Computed values

r2SCAN predicts that the yttrium zirconium iron boride YZrFe6B4 (Pmmm) (remark: metallic, and in good metals electrons carry most of the heat) has a bulk-to-shear modulus ratio of 1.86, a speed of sound (longitudinal) of 6.86 km/s, a vt of 3.84 km/s, an average sound speed v_avg of 4.27 km/s, a Debye temperature (ΘD) of 570 K and a minimum lattice thermal conductivity κ_min of 1.6 W m⁻¹ K⁻¹.
r2SCAN predicts that Cl3NNp2 (C2/m) has a magnetic moment of 0.00 μB/atom.
r2SCAN gives RhIrPt2 intermetallic (R3m) an EFG tensor eigenvalue Vzz for Rh of 1.89 ×10²¹ V/m² and an EFG asymmetry parameter η at the Rh site of 0.00.
r2SCAN predicts that GaInLi2Mg2Rh2 (P-4m2) has an electron occupation of the 4s subshell per gallium atom of 1.3, an occupied Ga 4s band centre relative to EF of -6.80 eV, an electron occupation of the 4p subshell per gallium atom of 2.7 and an occupied Ga 4p band centre relative to EF of -2.85 eV.
r2SCAN predicts that the yttrium ruthenium germanide Y2RuGe2 (C2/m) has an E_f of -0.88 eV atom⁻¹.
r²SCAN+SOC predicts that C12H20Cl2ORuS (P-1) has a spin-orbit-induced spin splitting in the valence band of 0.00 meV, a spin-splitting coefficient αVB of 0.00 eV Å, a spin splitting ΔCB of 0.00 meV and a SOC-induced spin-splitting parameter α (conduction band) of 0.00 eV Å.
r2SCAN predicts that AsPd8Te2 (C2/m) has a free-carrier plasma energy without interband screening of 3.78 eV, a minimum unscreened plasma energy over polarizations of 2.64 eV, a position of the lowest plasmon resonance of 12.82 eV, a Q_LSP (−ε′/ε″) at 633 nm of 0.12, a solar absorptance of an opaque sample of 43 % and a T_vis of a 10 nm film of 30 %.
r²SCAN+U gives VOF2 (Cc) a mean Bader basin volume V_Bader of V of 7.1 Å^3, a mean Bader basin volume V_Bader of O of 14.8 Å^3 and a mean Bader basin volume V_Bader of F of 13.7 Å^3.
r²SCAN+U+rVV10 gives the cesium yttrium manganese chloride CsYMnCl6 (P312) a magnetic moment of 0.56 μB/atom.
r²SCAN+rVV10 shifted to the HSE06 gap gives the potassium tin bromide K2Sn3Br8 (C2/m) a n∞ of 2.03, an electronic dielectric constant of 4.10, an optical constant n at 589 nm of 2.13, an optical birefringence (λ → ∞) of 0.015, a refractive-index anisotropy at 589 nm of 0.019 and an Abbe number of 13.
r2SCAN gives the lanthanum palladium platinum silicide La2PdPtSi4 (Amm2) a plasma frequency ωp of 4.37 eV, a root mean square (RMS) electron velocity on the Fermi surface of 6.51 ×10⁵ m/s, a bulk resistivity × electron mean free path of 17.6 ×10⁻¹⁶ Ω m², a lowest free-carrier plasma energy of 3.25 eV, a max. plasma freq. of 4.91 eV and a best-axis ρλ of 14.7 ×10⁻¹⁶ Ω m².
r²SCAN+U gives FeMgO14P4V (P1) an average Mg Bader charge of 1.78 e, an average Fe Bader charge of 2.07 e, an average V Bader charge of 2.07 e, an average P Bader charge of 3.89 e and an average O Bader charge of -1.53 e.
r2SCAN predicts that VPt9Ga2 (P4/mmm) has an elastic stiffness C11 of 340 GPa, an elastic stiffness C12 of 195 GPa, an elastic stiffness C13 of 196 GPa, an elastic stiffness C33 of 334 GPa, an elastic stiffness C44 of 93.4 GPa and an elastic stiffness C66 of 103 GPa.
HSE06 gives the mercury zinc selenide HgZn2Se3 (Cc) a calculated electronic band gap of 1.44 eV.
r²SCAN+rVV10 predicts that NaBi2USe6 (R3) has an E_hull of 70 meV atom⁻¹, a cohesive energy of 3.70 eV atom⁻¹, a volumetric mass density of 6.51 g/cc and an E_form (SOC) of -0.807 eV atom⁻¹.
r²SCAN+SOC gives AgCd2IO6 (R3) a spin-orbit-induced spin splitting in the valence band of 56 meV and a spin splitting ΔCB of 0.00 meV.